rev-vdW-DF2 predicts that WMoTe$_4$ [No. 187] has a CBM effective mass of 0.47 m_0. DFT-PBEsol predicts that ScPb2TaO6 [Amm2] (remark: doubtful) has a CBM effective mass of 0.87 m_0. DFT-PBE predicts that Tl$_3$ClBr$_2$ [No. 187] (biaxially strained by -2.4% in the (0001) plane) (remark: doubtful) has a CBM effective mass of 0.28 m_0. DFT-PBEsol gives Sn$_3$ZrO$_6$ [No. 123] a CBM effective mass of 0.25 m_0. DFT-r2SCAN predicts that Hf$_2$SrBaO$_6$ [No. 123] (-2% [010] uniaxial strain) has a CBM effective mass of 0.48 m_0. GLLB-SC predicts that Li$_4$SiGeO$_6$ [No. 8] (+1.2% [001] uniaxial strain) (remark: doubtful: the differences between the cells may be largely numerical noise or rounding) has a CBM effective mass of 0.65 m_0. r2SCAN+rVV10 predicts that CaNa$_2$H$_2$Cl$_2$ [No. 123] has a CBM effective mass of 0.63 m_0. DFT-PBEsol gives Sc2AlN3 [C2/m] (remark: doubtful) a CBM effective mass of 0.30 m_0. r2SCAN+D4 predicts that MgS (magnesium sulfide) [No. 186] (biaxially strained by -1.5% in the (0001) plane) has a CBM effective mass of 0.28 m_0. BLYP gives NaNbO2S [P4/mmm] (at 15 GPa) (remark: doubtful) a CBM effective mass of 0.21 m_0. DFT-PBEsol predicts that Te$_3$MoO$_{12}$ [No. 75] (cell parameters taken from W$_3$MoO$_{12}$) (remark: doubtful) has a CBM effective mass of 0.62 m_0. rev-vdW-DF2 gives PbBeF$_4$ [No. 62] (at 2 GPa) a CBM effective mass of 0.77 m_0. mBJ predicts that Pb$_2$NiWO$_6$ (lead nickel tungstate) [No. 87] has a CBM effective mass of 2.38 m_0. SCAN predicts that TiSiC$_2$ [No. 160] has a CBM effective mass of 0.71 m_0. DFT-PBE gives Pb$_7$S$_4$Se$_3$ [No. 166] (+2.25% [0001] uniaxial strain) a CBM effective mass of 0.15 m_0. DFT-PBE gives CdCs$_2$Se$_2$O$_6$ [No. 166] a CBM effective mass of 0.60 m_0. DFT-PBEsol gives GaIn$_2$Sc$_2$N$_5$ [No. 8] a CBM effective mass of 0.20 m_0. PBEsol+D3 predicts that Ga$_4$CdMgO$_8$ [No. 216] has a CBM effective mass of 0.24 m_0. DFT (LDA) predicts that GaSc$_4$N$_5$ [No. 166] (remark: doubtful: the gap is so narrow that the bands may be inverted) has a CBM effective mass of 0.29 m_0. r2SCAN+rVV10 gives SnSi$_2$Ge$_3$ [No. 9] (+1.5% (001) biaxial strain, out-of-plane dimension fixed) a CBM effective mass of 0.13 m_0. DFT-PBEsol gives monoclinic GaVC₂ [Cm] (+4.5% biaxial strain in the (001) plane, other dimensions held) a CBM effective mass of 1.45 m_0. DFT (LDA) predicts that Sn$_2$LaKO$_6$ [No. 123] has a CBM effective mass of 0.21 m_0. DFT-r2SCAN predicts that Ge2ZrHfO6 [Pmm2] has a CBM effective mass of 0.52 m_0. r2SCAN+D3(BJ) predicts that HfPtS4 [P3m1] has a CBM effective mass of 0.59 m_0.